Compound  Symmetry  Case  Functional  Mean separation of the defect's aluminum atom from 2 neighbouring oxygen atoms [Å]
cubic Y2O3  Ia-3  Al-on-Y substitution adjacent to an Y vacancy defect, C1 geometry, q = -3  PBEsol at r2SCAN's lattice  1.808